Simulation summary

With r2SCAN+rVV10, we obtain for PtTeBr2 (P21/m) (remark: without LO-TO splitting) a maximum zone-center phonon frequency (no LO-TO splitting) of 221 cm⁻¹.

With DFT (LDA), we obtain for Nb$_{6}$C$_{2}$N (P312) a heat of formation of -0.84 eV atom⁻¹.

With SevenNet-0 (machine-learned potential), we obtain for Ba3Hf2TiO9 (P-3m1) a G$_{VRH}$ of 95.79 GPa, a Young's modulus (Voigt–Reuss–Hill average) of 239.5 GPa, an elastic tensor component C$_{11}$ of 288.1 GPa, an elastic tensor component C$_{12}$ of 96.40 GPa, an elastic tensor component C$_{13}$ of 95.69 GPa and an elastic tensor component C$_{33}$ of 287.2 GPa.

With SevenNet-0 (machine-learned potential), we obtain for NbRhPtCu (I$\bar{4}$m2) a bulk modulus B$_{0}$ of 201 GPa.

With r2SCAN+SOC, we obtain for Al3B3As4Sb2 (P3m1) (-0.75% biaxial strain in the (0001) plane) a calculated band gap of 0.00 eV.

With DFT-r2SCAN, we obtain for CaCdGe (P4/nmm) a lowest optical-branch frequency at the BZ center (negative for an imaginary mode) of 82.49 cm⁻¹.

With DFT-PBEsol, we obtain for Al$_{2}$B$_{3}$N$_{5}$ (I$\bar{4}$m2) (external pressure of 4 GPa) a static dielectric constant of 9.2.

Calculations on YSc3Zn4 (P4/mmm) with DFT-r2SCAN yield an electron-phonon resistivity at 300 K of 34.1 μΩ-cm.